We ran LAK on r2SCAN geometries on an O atom (bonded to 2 In and 1 Zn; 3.60 Å from the defect) at an O vacancy (charge +2; the missing O was bonded to 3 In and 1 Ga; nearest metals Ga at 2.2 Å, In at 2.2 Å, In at 2.3 Å, In at 2.6 Å and Ga at 3.4 Å) in glassy InGaZnO4 (remark: such values missed their lab check; a learned potential made the glass) and found that its quadrupole coupling C_Q of ¹⁷O is 3.47 MHz.